Computed values

## 3C-SiC, (1 1 0) facet, 9.2-Å-thick slab passivated with hydrogen
GGA-PBE results
γ (relative to bulk and molecular H₂): -0.111 J/m^2

## SnGe₃ (P-3m1), (10-10) facet, 3.6-Å-thick slab passivated with hydrogen
r2SCAN+D3(BJ)-ATM results
remark: doubtful: it includes the strain energy of another functional's geometry
γ (relative to bulk and molecular H₂): 0.347 J/m^2

## BC8 Si, (1 1 0) facet, 9.4-Å-thick slab passivated with hydrogen
GGA-PBE results
γ (relative to bulk and molecular H₂): 0.106 J/m^2

## C (Fd-3m), (110) surface, 6.3 Å film, hydrogen-capped
GGA-PBEsol results
remark: doubtful: it includes the strain energy of another functional's geometry
γ (relative to bulk and molecular H₂): -0.835 J/m^2

## 4H-Ge (P63/mmc), (0001) surface, 19.7 Å film, hydrogen-capped
GGA-PBEsol results
γ (relative to bulk and molecular H₂): 0.295 J/m^2

## SnSi₃ (R3m), (11-20) facet, 8.1-Å-thick slab passivated with hydrogen
LDA results
remark: doubtful: it includes the strain energy of another functional's geometry
γ (relative to bulk and molecular H₂): 0.085 J/m^2

## SiGe (Iba2), (100) surface, 13.5 Å film, hydrogen-capped
GGA-PBEsol results
γ (relative to bulk and molecular H₂): 0.241 J/m^2

## Ge₂Si (C2/m), (1 0 0) facet, 18.0-Å-thick slab passivated with hydrogen
PET-OMAD-S (machine-learned potential) results
γ (relative to bulk and molecular H₂): 0.234 J/m^2